Relaxed structures from a DFT study of these cases:
- (cyclopentadienyl)tris(dimethylamido)hafnium adsorbed on a full inhibitor layer of (dimethylamino)dimethyl(octyl)silane (bound by SiMe2(nOct)(NMe2) → SiC12H28N* + ½ H2; 1.3 per nm²) on bare Cu(111)
- the reaction HfCp(NMe2)3 → C11H22HfN3* + H* (by C-H scission; HfCp(NMe2)3 = (cyclopentadienyl)tris(dimethylamido)hafnium) at a full inhibitor layer of (dimethylamino)dimethyl(octyl)silane (bound by SiMe2(nOct)(NMe2) → SiC12H28N* + ½ H2; 1.3 per nm²) on bare Cu(111)
- the reaction HfCp(NMe2)3 → Hf(C5H5)(NMe2)2* + NMe2* (HfCp(NMe2)3 = (cyclopentadienyl)tris(dimethylamido)hafnium) at a full inhibitor layer of (dimethylamino)dimethyl(octyl)silane (bound by SiMe2(nOct)(NMe2) → SiC12H28N* + ½ H2; 1.3 per nm²) on bare Cu(111)
- the reaction [C12H28NSi]* + HfCp(NMe2)3 → NMe2* + [C12H28NSi]Hf(C5H5)(NMe2)2* (HfCp(NMe2)3 = (cyclopentadienyl)tris(dimethylamido)hafnium) at a full inhibitor layer of (dimethylamino)dimethyl(octyl)silane (bound by SiMe2(nOct)(NMe2) → SiC12H28N* + ½ H2; 1.3 per nm²) on bare Cu(111)
- (cyclopentadienyl)tris(dimethylamido)hafnium adsorbed on a full inhibitor layer of (dimethylamino)dimethyl(octyl)silane (bound by SiMe2(nOct)(NMe2) → SiC12H28N* + ½ H2; 1.3 per nm²), less one molecule per cell, on bare Cu(111)
- the reaction HfCp(NMe2)3 → C11H22HfN3* + H* (by C-H scission; HfCp(NMe2)3 = (cyclopentadienyl)tris(dimethylamido)hafnium) at a full inhibitor layer of (dimethylamino)dimethyl(octyl)silane (bound by SiMe2(nOct)(NMe2) → SiC12H28N* + ½ H2; 1.3 per nm²), less one molecule per cell, on bare Cu(111)

They can include metastable forms and reference structures, such as a clean host or a free molecule. Learned potentials proposed many of the starting structures, and made any amorphous part.

A slab (C23Cu108H51HfN4Si), relaxed in r2SCAN+rVV10 with the first 54 atoms held:
188
Lattice="13.0813 0 0 -6.5407 11.3288 0 0 0 27.5" pbc="T T F"
Cu 2.907 0 6
Cu 7.267 0 6
Cu 11.628 0 6
Cu 0.727 1.259 6
Cu 5.087 1.259 6
Cu 9.448 1.259 6
Cu -1.454 2.518 6
Cu 2.907 2.518 6
Cu 7.267 2.518 6
Cu 0.727 3.776 6
Cu 5.087 3.776 6
Cu 9.448 3.776 6
Cu -1.454 5.035 6
Cu 2.907 5.035 6
Cu 7.267 5.035 6
Cu -3.634 6.294 6
Cu 0.727 6.294 6
Cu 5.087 6.294 6
Cu -1.454 7.553 6
Cu 2.907 7.553 6
Cu 7.267 7.553 6
Cu -3.634 8.811 6
Cu 0.727 8.811 6
Cu 5.087 8.811 6
Cu -5.814 10.07 6
Cu -1.453 10.07 6
Cu 2.907 10.07 6
Cu 1.454 0 8.055
Cu 5.814 0 8.055
Cu 10.174 0 8.055
Cu -0.727 1.259 8.055
Cu 3.634 1.259 8.055
Cu 7.994 1.259 8.055
Cu 1.454 2.518 8.055
Cu 5.814 2.518 8.055
Cu 10.174 2.518 8.055
Cu -0.727 3.776 8.055
Cu 3.634 3.776 8.055
Cu 7.994 3.776 8.055
Cu -2.907 5.035 8.055
Cu 1.454 5.035 8.055
Cu 5.814 5.035 8.055
Cu -0.727 6.294 8.055
Cu 3.634 6.294 8.055
Cu 7.994 6.294 8.055
Cu -2.907 7.553 8.055
Cu 1.454 7.553 8.055
Cu 5.814 7.553 8.055
Cu -5.087 8.811 8.055
Cu -0.727 8.811 8.055
Cu 3.634 8.811 8.055
Cu -2.907 10.07 8.055
Cu 1.454 10.07 8.055
Cu 5.814 10.07 8.055
Cu 2.166 1.241 10.084
Cu 6.534 1.244 10.091
Cu 10.895 1.249 10.099
Cu -0.005 2.504 10.089
Cu 4.35 2.501 10.083
Cu 8.717 2.504 10.092
Cu 2.188 3.788 10.136
Cu 6.537 3.773 10.091
Cu 10.891 3.764 10.094
Cu -0.007 5.022 10.09
Cu 4.341 5.04 10.146
Cu 8.698 5.027 10.119
Cu -2.186 6.282 10.094
Cu 2.19 6.263 10.133
Cu 6.527 6.28 10.094
Cu -0.002 7.543 10.088
Cu 4.366 7.525 10.121
Cu 8.71 7.535 10.106
Cu -2.188 8.796 10.098
Cu 2.174 8.8 10.087
Cu 6.533 8.795 10.094
Cu -4.368 10.055 10.09
Cu -0.01 10.061 10.102
Cu 4.349 10.06 10.092
Cu -2.188 11.31 10.098
Cu 2.17 11.32 10.096
Cu 6.53 11.316 10.094
Cu 0.712 1.24 12.134
Cu 5.084 1.22 12.126
Cu 9.438 1.242 12.138
Cu 2.887 2.464 12.096
Cu 7.269 2.487 12.12
Cu 11.611 2.501 12.139
Cu 0.694 3.747 12.116
Cu 5.084 3.707 12.072
Cu 9.434 3.758 12.131
Cu -1.466 5.01 12.125
Cu 0.701 6.281 12.105
Cu 9.45 6.277 12.137
Cu -1.458 7.539 12.126
Cu 2.887 7.561 12.107
Cu 7.27 7.559 12.128
Cu -3.64 8.799 12.142
Cu 0.715 8.8 12.13
Cu 5.079 8.835 12.11
Cu 2.892 10.069 12.13
Cu 7.261 10.063 12.132
Cu -3.646 11.301 12.126
Cu 0.721 11.306 12.14
Cu 5.079 11.325 12.137
Cu 7.245 5.019 12.169
Cu 5.115 6.294 12.217
Cu -1.467 10.043 12.151
Cu 2.899 5.016 12.344
C 5.858 6.011 14.071
H 6.389 5.079 14.308
H -3.359 6.316 14.341
H 5.768 1.003 14.406
H -0.95 6.776 14.377
H 6.509 6.825 14.424
H 2.94 8.033 14.373
H 2.738 2.837 14.468
N 3.068 4.927 14.535
H 5.233 8.961 14.507
H 4.441 3.315 14.596
H 1.012 4.49 14.742
H 2.262 0.103 14.788
H 8.52 4.169 14.838
H 1.408 6.213 14.766
H 12.033 0.268 14.938
H 10.369 2.443 14.864
C 3.428 3.555 14.932
H -5.151 8.935 14.903
H 0.783 10.505 14.888
H 3.322 10.494 14.904
C 1.738 5.229 15.098
Si 4.33 6.085 15.122
H 4.204 1.05 15.228
C 3.57 7.788 15.245
H 9.218 1.21 15.321
H 7.333 2.964 15.312
C 5.257 0.829 15.379
C -3.342 6.565 15.43
C -1.047 7.083 15.44
C 4.622 8.882 15.424
H -0.277 7.839 15.619
C 9.914 1.95 15.735
C 8.066 3.676 15.705
H 8.728 6.862 15.707
N -2.373 7.58 15.721
C 4.01 10.24 15.722
C -4.393 10.857 15.699
C -4.867 9.531 15.76
N -1.082 10.814 15.846
C 11.583 0.016 15.911
H -3.099 5.625 15.944
C 0.342 10.538 15.902
H 3.376 3.425 16.022
H -0.81 6.195 16.049
H 5.679 1.572 16.08
H 2.889 7.789 16.108
H 1.747 5.202 16.198
H 5.326 8.619 16.224
H 7.532 4.437 16.279
H 0.55 9.588 16.398
C 9.118 2.967 16.539
H 5.862 10.969 16.532
H 0.876 11.324 16.46
C 10.997 1.265 16.558
Hf -2.451 9.446 16.564
H 3.391 10.159 16.627
H 11.796 1.985 16.769
H 5.275 4.622 16.937
C 4.753 5.579 16.885
H 9.804 3.7 16.981
C -4.1 11.282 17.018
C -4.874 9.131 17.119
H 2.836 0.917 17.305
H 5.412 6.334 17.322
H 8.64 2.458 17.386
H 10.577 0.982 17.533
H 3.866 5.517 17.522
H 7.919 8.161 17.499
C -4.403 10.215 17.899
H -1.888 6.922 18.302
N -1.452 8.972 18.283
H -0.858 10.959 18.62
C -1.491 7.695 18.963
H -4.28 10.22 18.972
C -0.897 9.999 19.141
H -0.486 7.386 19.287
H 0.128 9.747 19.453
H -2.121 7.725 19.867
H -1.487 10.135 20.061

A slab (C23Cu108H51HfN4Si), relaxed in r2SCAN+rVV10 with the first 54 atoms held:
188
Lattice="13.0813 0 0 -6.5407 11.3288 0 0 0 27.5" pbc="T T F"
Cu 2.907 0 6
Cu 7.267 0 6
Cu 11.628 0 6
Cu 0.727 1.259 6
Cu 5.087 1.259 6
Cu 9.448 1.259 6
Cu -1.454 2.518 6
Cu 2.907 2.518 6
Cu 7.267 2.518 6
Cu 0.727 3.776 6
Cu 5.087 3.776 6
Cu 9.448 3.776 6
Cu -1.454 5.035 6
Cu 2.907 5.035 6
Cu 7.267 5.035 6
Cu -3.634 6.294 6
Cu 0.727 6.294 6
Cu 5.087 6.294 6
Cu -1.454 7.553 6
Cu 2.907 7.553 6
Cu 7.267 7.553 6
Cu -3.634 8.811 6
Cu 0.727 8.811 6
Cu 5.087 8.811 6
Cu -5.814 10.07 6
Cu -1.453 10.07 6
Cu 2.907 10.07 6
Cu 1.454 0 8.055
Cu 5.814 0 8.055
Cu 10.174 0 8.055
Cu -0.727 1.259 8.055
Cu 3.634 1.259 8.055
Cu 7.994 1.259 8.055
Cu 1.454 2.518 8.055
Cu 5.814 2.518 8.055
Cu 10.174 2.518 8.055
Cu -0.727 3.776 8.055
Cu 3.634 3.776 8.055
Cu 7.994 3.776 8.055
Cu -2.907 5.035 8.055
Cu 1.454 5.035 8.055
Cu 5.814 5.035 8.055
Cu -0.727 6.294 8.055
Cu 3.634 6.294 8.055
Cu 7.994 6.294 8.055
Cu -2.907 7.553 8.055
Cu 1.454 7.553 8.055
Cu 5.814 7.553 8.055
Cu -5.087 8.811 8.055
Cu -0.727 8.811 8.055
Cu 3.634 8.811 8.055
Cu -2.907 10.07 8.055
Cu 1.454 10.07 8.055
Cu 5.814 10.07 8.055
Cu 2.163 1.243 10.08
Cu 6.535 1.245 10.09
Cu 10.891 1.25 10.101
Cu -0.007 2.506 10.092
Cu 4.349 2.502 10.082
Cu 8.716 2.508 10.093
Cu 2.186 3.786 10.139
Cu 6.54 3.772 10.091
Cu 10.889 3.765 10.092
Cu -0.007 5.023 10.09
Cu 8.71 5.044 10.143
Cu -2.189 6.28 10.091
Cu 2.192 6.26 10.136
Cu 6.525 6.276 10.098
Cu -0.014 7.539 10.102
Cu 4.367 7.519 10.129
Cu 8.711 7.533 10.096
Cu -2.187 8.797 10.082
Cu 2.179 8.794 10.086
Cu 6.531 8.797 10.091
Cu -4.363 10.045 10.102
Cu -0.006 10.057 10.097
Cu 4.351 10.059 10.093
Cu -2.19 11.312 10.091
Cu 2.172 11.319 10.097
Cu 6.528 11.32 10.091
Cu 4.343 5.035 10.152
Cu 0.711 1.243 12.135
Cu 5.083 1.225 12.122
Cu 9.438 1.245 12.141
Cu 2.891 2.461 12.097
Cu 7.27 2.486 12.128
Cu 11.61 2.5 12.143
Cu 0.696 3.744 12.122
Cu 5.089 3.704 12.079
Cu 9.438 3.764 12.143
Cu -1.453 4.997 12.12
Cu 0.705 6.278 12.117
Cu 2.889 7.547 12.121
Cu 7.249 7.565 12.108
Cu 0.723 8.795 12.129
Cu 5.07 8.828 12.116
Cu -1.458 10.068 12.13
Cu 2.889 10.063 12.129
Cu 7.258 10.066 12.123
Cu -3.647 11.309 12.123
Cu 0.721 11.31 12.135
Cu 5.077 11.322 12.137
Cu 7.255 5.015 12.171
Cu 5.104 6.273 12.241
Cu 9.447 6.282 12.218
Cu -1.442 7.549 12.157
Cu -3.643 8.818 12.165
Cu 2.891 4.994 12.353
H -2.884 7.597 13.046
C 5.82 5.941 14.1
H 6.412 5.036 14.3
H 6.429 6.792 14.435
H 2.714 2.713 14.498
H 2.905 7.892 14.54
H 5.169 8.81 14.523
H 5.325 11.238 14.54
H 6.262 0.297 14.608
H 4.42 3.165 14.642
N 3.064 4.796 14.617
H 0.565 9.311 14.603
H 9.398 1.188 14.737
H 9.275 5.411 14.745
H -0.924 6.272 14.656
H -5.053 9.2 14.729
H 1.007 4.372 14.789
H 1.415 6.091 14.855
H 2.891 0.099 14.962
H 7.298 2.854 15.024
C 3.41 3.412 14.982
H 9.718 3.506 15.002
H 8.45 7.054 15.023
C 9.341 6.443 15.074
C 1.735 5.097 15.171
Si 4.328 5.943 15.192
H 3.2 10.275 15.187
C 3.574 7.644 15.379
H 11.732 2.033 15.505
H -1.783 4.988 15.519
C 4.641 8.732 15.49
C 5.919 0.15 15.646
C -1.492 6.039 15.571
N -2.66 6.913 15.624
C 5.08 11.219 15.615
C 0.246 9.258 15.659
C -4.683 9.602 15.666
H 5.043 0.78 15.8
C 9.657 1.529 15.753
C 4.072 10.1 15.83
C -3.953 10.8 15.791
C 9.286 2.995 15.875
C 7.788 3.24 15.927
H 0.04 8.199 15.875
N -0.922 10.091 15.901
C 11.133 1.277 16.032
H 7.554 4.305 16.005
H 3.349 3.257 16.069
H 6.02 10.985 16.125
H 5.408 8.461 16.227
H 6.725 0.498 16.305
H 1.731 5.044 16.272
H 2.945 7.644 16.281
H 1.095 9.559 16.289
H 9.044 0.931 16.438
H -0.86 6.205 16.444
Hf -2.415 8.925 16.542
H 7.341 2.742 16.792
H 9.764 3.428 16.765
C 4.794 5.406 16.94
H 3.701 10.098 16.865
H 5.338 4.46 16.963
C -4.851 9.051 16.964
H 11.313 1.433 17.104
H 7.713 8.132 17.204
C -3.654 10.991 17.162
H 5.443 6.166 17.386
H 3.454 0.479 17.583
H 3.917 5.311 17.587
C -4.22 9.915 17.891
N -1.594 8.168 18.238
H 0.131 9.346 18.402
H -3.262 6.895 18.455
C -2.346 7.177 18.984
C -0.402 8.571 18.952
H -4.165 9.771 18.96
H -1.759 6.258 19.125
H 0.282 7.722 19.102
H -0.647 8.967 19.948
H -2.632 7.542 19.982

A slab (C23Cu108H51HfN4Si), relaxed in r2SCAN+rVV10 with the first 54 atoms held:
188
Lattice="13.0813 0 0 -6.5407 11.3288 0 0 0 27.5" pbc="T T F"
Cu 2.907 0 6
Cu 7.267 0 6
Cu 11.628 0 6
Cu 0.727 1.259 6
Cu 5.087 1.259 6
Cu 9.448 1.259 6
Cu -1.454 2.518 6
Cu 2.907 2.518 6
Cu 7.267 2.518 6
Cu 0.727 3.776 6
Cu 5.087 3.776 6
Cu 9.448 3.776 6
Cu -1.454 5.035 6
Cu 2.907 5.035 6
Cu 7.267 5.035 6
Cu -3.634 6.294 6
Cu 0.727 6.294 6
Cu 5.087 6.294 6
Cu -1.454 7.553 6
Cu 2.907 7.553 6
Cu 7.267 7.553 6
Cu -3.634 8.811 6
Cu 0.727 8.811 6
Cu 5.087 8.811 6
Cu -5.814 10.07 6
Cu -1.453 10.07 6
Cu 2.907 10.07 6
Cu 1.454 0 8.055
Cu 5.814 0 8.055
Cu 10.174 0 8.055
Cu -0.727 1.259 8.055
Cu 3.634 1.259 8.055
Cu 7.994 1.259 8.055
Cu 1.454 2.518 8.055
Cu 5.814 2.518 8.055
Cu 10.174 2.518 8.055
Cu -0.727 3.776 8.055
Cu 3.634 3.776 8.055
Cu 7.994 3.776 8.055
Cu -2.907 5.035 8.055
Cu 1.454 5.035 8.055
Cu 5.814 5.035 8.055
Cu -0.727 6.294 8.055
Cu 3.634 6.294 8.055
Cu 7.994 6.294 8.055
Cu -2.907 7.553 8.055
Cu 1.454 7.553 8.055
Cu 5.814 7.553 8.055
Cu -5.087 8.811 8.055
Cu -0.727 8.811 8.055
Cu 3.634 8.811 8.055
Cu -2.907 10.07 8.055
Cu 1.454 10.07 8.055
Cu 5.814 10.07 8.055
Cu 2.164 1.243 10.081
Cu 6.534 1.246 10.089
Cu 10.891 1.247 10.096
Cu -0.007 2.506 10.088
Cu 4.349 2.505 10.081
Cu 8.715 2.509 10.093
Cu 2.189 3.787 10.137
Cu 6.539 3.771 10.089
Cu 10.891 3.767 10.087
Cu -0.009 5.023 10.083
Cu 8.711 5.044 10.129
Cu -2.2 6.293 10.127
Cu 2.192 6.26 10.133
Cu 6.525 6.279 10.09
Cu -0.013 7.541 10.095
Cu 4.369 7.521 10.126
Cu 8.729 7.529 10.134
Cu -2.19 8.796 10.064
Cu 2.178 8.796 10.085
Cu 6.534 8.795 10.087
Cu -4.362 10.047 10.1
Cu -0.018 10.056 10.107
Cu 4.351 10.059 10.092
Cu -2.189 11.304 10.102
Cu 2.171 11.321 10.094
Cu 6.528 11.32 10.09
Cu 4.343 5.039 10.16
Cu 2.878 0.001 12.122
Cu 0.706 1.244 12.135
Cu 5.082 1.22 12.121
Cu 9.435 1.242 12.14
Cu 2.889 2.469 12.1
Cu 7.266 2.486 12.13
Cu 11.611 2.502 12.132
Cu 0.696 3.745 12.112
Cu 5.087 3.702 12.086
Cu 9.44 3.749 12.12
Cu -1.456 5.012 12.113
Cu 7.24 5.004 12.133
Cu 0.703 6.281 12.102
Cu 2.892 7.548 12.112
Cu -1.454 7.561 12.15
Cu 7.263 7.562 12.1
Cu 0.743 8.798 12.119
Cu 5.075 8.832 12.113
Cu 2.895 10.071 12.125
Cu 7.256 10.065 12.116
Cu 0.715 11.311 12.133
Cu 5.078 11.325 12.137
Cu 5.115 6.284 12.249
Cu -3.633 8.812 12.17
Cu -1.472 10.054 12.172
Cu 9.438 6.255 12.328
Cu 2.893 5.001 12.357
H -2.184 8.809 13.131
C 5.741 6.072 14.148
H -0.983 5.964 14.277
H 6.354 5.193 14.38
H 2.752 7.957 14.403
H 2.826 2.728 14.493
H 9.233 5.058 14.532
C 9.32 6.145 14.493
H 6.316 6.951 14.469
H 7.775 8.817 14.527
H 4.998 8.956 14.512
H 0.391 9.419 14.53
N 3.034 4.834 14.587
H 8.372 6.658 14.598
H 5.845 0.255 14.73
H 4.497 3.294 14.651
H 1.001 4.292 14.737
H 11.679 0.246 14.799
H 9.641 1.978 14.845
H 1.313 6.031 14.812
C 3.467 3.478 14.975
H 7.643 3.487 14.973
H 3.03 10.432 15.009
H -4.091 11.115 15.025
C 1.683 5.055 15.128
C -1.551 5.833 15.227
Si 4.211 6.064 15.185
N -2.725 6.673 15.212
H -1.811 4.769 15.284
C 3.385 7.74 15.279
C 4.414 8.859 15.444
C -4.975 9.142 15.506
H -0.049 8.108 15.634
C 0.046 9.2 15.558
C -1.048 11.3 15.737
C 11.356 0.008 15.824
C 3.793 10.207 15.767
C -4.338 10.371 15.771
H 4.552 0.491 15.92
C 9.512 1.772 15.919
N -1.208 9.87 15.851
H 8.748 0.988 15.978
H 3.404 3.335 16.063
C 7.625 3.443 16.069
H -0.898 6.088 16.064
H 2.705 7.732 16.143
H 1.67 4.999 16.228
H 5.145 8.607 16.223
H 0.844 9.511 16.247
H 6.849 2.723 16.343
Hf -2.655 8.532 16.306
H 5.714 10.991 16.349
H 11.578 2.063 16.438
H 7.325 4.425 16.441
H 6.242 0.34 16.454
C 10.824 1.268 16.502
H 9.703 3.839 16.488
C 8.983 3.02 16.609
C 7.984 8.434 16.73
H 3.262 10.136 16.728
H 7.552 7.45 16.853
C 4.597 5.615 16.975
H 5.162 4.688 17.074
C -4.056 10.427 17.157
H 5.194 6.414 17.424
H 10.681 1.065 17.572
H 3.685 5.524 17.573
H 8.915 2.841 17.69
H -3.554 11.232 17.675
C -4.536 9.234 17.754
H -3.234 6.171 17.94
N -1.796 7.71 17.957
H -0.285 9.113 18.328
C -2.438 6.569 18.578
H -1.722 5.751 18.747
C -0.739 8.237 18.792
H -4.465 8.974 18.799
H 0.049 7.487 18.96
H -2.88 6.823 19.554
H -1.115 8.534 19.783

A slab (C12Cu108H28NSi), relaxed in r2SCAN+rVV10 with the first 54 atoms held:
150
Lattice="13.0813 0 0 -6.5407 11.3288 0 0 0 25" pbc="T T F"
Cu 2.907 0 6
Cu 7.267 0 6
Cu 11.628 0 6
Cu 0.727 1.259 6
Cu 5.087 1.259 6
Cu 9.448 1.259 6
Cu -1.454 2.518 6
Cu 2.907 2.518 6
Cu 7.267 2.518 6
Cu 0.727 3.776 6
Cu 5.087 3.776 6
Cu 9.448 3.776 6
Cu -1.454 5.035 6
Cu 2.907 5.035 6
Cu 7.267 5.035 6
Cu -3.634 6.294 6
Cu 0.727 6.294 6
Cu 5.087 6.294 6
Cu -1.454 7.553 6
Cu 2.907 7.553 6
Cu 7.267 7.553 6
Cu -3.634 8.811 6
Cu 0.727 8.811 6
Cu 5.087 8.811 6
Cu -5.814 10.07 6
Cu -1.453 10.07 6
Cu 2.907 10.07 6
Cu 1.454 0 8.056
Cu 5.814 0 8.056
Cu 10.174 0 8.056
Cu -0.727 1.259 8.056
Cu 3.634 1.259 8.056
Cu 7.994 1.259 8.056
Cu 1.454 2.518 8.056
Cu 5.814 2.518 8.056
Cu 10.174 2.518 8.056
Cu -0.727 3.776 8.056
Cu 3.634 3.776 8.056
Cu 7.994 3.776 8.056
Cu -2.907 5.035 8.056
Cu 1.454 5.035 8.056
Cu 5.814 5.035 8.056
Cu -0.727 6.294 8.056
Cu 3.634 6.294 8.056
Cu 7.994 6.294 8.056
Cu -2.907 7.553 8.056
Cu 1.454 7.553 8.056
Cu 5.814 7.553 8.056
Cu -5.087 8.811 8.056
Cu -0.727 8.811 8.056
Cu 3.634 8.811 8.056
Cu -2.907 10.07 8.056
Cu 1.454 10.07 8.056
Cu 5.814 10.07 8.056
Cu 2.168 1.242 10.085
Cu 6.532 1.244 10.088
Cu 10.893 1.252 10.097
Cu -0.004 2.507 10.09
Cu 4.349 2.501 10.081
Cu 8.715 2.508 10.094
Cu 2.188 3.788 10.141
Cu 6.538 3.775 10.094
Cu 10.891 3.769 10.096
Cu -0.007 5.023 10.094
Cu 4.34 5.037 10.146
Cu 8.694 5.029 10.122
Cu -2.185 6.283 10.092
Cu 2.186 6.261 10.14
Cu 6.528 6.282 10.093
Cu -0.004 7.541 10.093
Cu 4.364 7.523 10.122
Cu 8.709 7.538 10.101
Cu -2.186 8.796 10.098
Cu 2.172 8.799 10.088
Cu 6.534 8.795 10.096
Cu -4.366 10.057 10.092
Cu -0.009 10.059 10.098
Cu 4.347 10.06 10.09
Cu -2.19 11.31 10.094
Cu 2.168 11.321 10.095
Cu 6.531 11.316 10.094
Cu 0.713 1.243 12.128
Cu 5.08 1.216 12.124
Cu 9.435 1.242 12.135
Cu 2.887 2.467 12.102
Cu 7.263 2.48 12.121
Cu 11.611 2.509 12.132
Cu 5.08 3.697 12.072
Cu 0.696 3.754 12.122
Cu 9.429 3.765 12.132
Cu -1.467 5.019 12.137
Cu -3.628 6.282 12.133
Cu 0.698 6.282 12.123
Cu -1.463 7.537 12.14
Cu 2.89 7.561 12.111
Cu 7.277 7.556 12.133
Cu -3.639 8.795 12.14
Cu 0.712 8.794 12.133
Cu 5.078 8.833 12.106
Cu -1.465 10.047 12.139
Cu 2.887 10.068 12.128
Cu 7.267 10.062 12.13
Cu -3.644 11.301 12.134
Cu 0.713 11.306 12.14
Cu 5.078 11.326 12.126
Cu 7.237 5.022 12.188
Cu 5.117 6.29 12.209
Cu 2.909 5.02 12.358
C 5.984 5.931 14.014
H 6.484 4.982 14.272
H 6.655 6.722 14.382
H 3.113 8.054 14.443
H 5.428 8.9 14.403
H 10.514 1.986 14.546
H 2.704 2.873 14.509
H 8.927 4.062 14.543
N 3.144 4.947 14.546
H 12.308 0.092 14.571
H 4.431 3.253 14.607
H 1.077 4.603 14.8
H 1.536 6.309 14.806
C 3.439 3.556 14.953
H 3.57 10.503 15.018
C 1.838 5.315 15.135
Si 4.473 6.051 15.102
C 3.791 7.789 15.27
C 4.89 8.847 15.368
C 10.433 1.965 15.646
C 8.915 3.999 15.64
C 5.49 11.286 15.63
C 4.382 10.242 15.71
H 9.55 1.354 15.868
H 8.049 3.391 15.918
H -2.024 4.009 15.851
H 3.393 3.444 16.044
H 8.762 5.012 16.02
H -0.548 1.993 16.08
H 5.651 8.552 16.103
H 6.391 10.898 16.12
C 11.682 1.317 16.228
C 10.208 3.383 16.153
H 1.872 5.291 16.233
H 3.172 7.812 16.177
H 3.941 10.233 16.715
H 5.491 4.557 16.844
C 4.96 5.51 16.835
H 10.205 3.377 17.249
H 11.557 1.214 17.314
H 5.633 6.26 17.259
H 4.1 5.429 17.506
